r2SCAN meta-GGA gives ScCuEuSeS2 (No. 63) an average volume of europium atoms by Bader partitioning of 19.8 Å³, an average volume of copper atoms by Bader partitioning of 12.7 Å³, an average volume of scandium atoms by Bader partitioning of 10.5 Å³, an average volume of selenium atoms by Bader partitioning of 27.4 Å³ and an average volume of sulfur atoms by Bader partitioning of 27.2 Å³.
r2SCAN meta-GGA predicts that Ca8AgN4 (I4/m) has an average volume of silver atoms by Bader partitioning of 58.5 Å³, an average volume of calcium atoms by Bader partitioning of 15.9 Å³ and an average volume of nitrogen atoms by Bader partitioning of 22.3 Å³.
r2SCAN meta-GGA gives Ga6Pt8Rh (No. 148) an average volume of rhodium atoms by Bader partitioning of 17.0 Å³, an average volume of platinum atoms by Bader partitioning of 19.8 Å³ and an average volume of gallium atoms by Bader partitioning of 10.2 Å³.
r2SCAN meta-GGA gives Ir2RuNi2 (No. 71) an average volume of nickel atoms by Bader partitioning of 10.3 Å³, an average volume of ruthenium atoms by Bader partitioning of 12.5 Å³ and an average volume of iridium atoms by Bader partitioning of 15.3 Å³.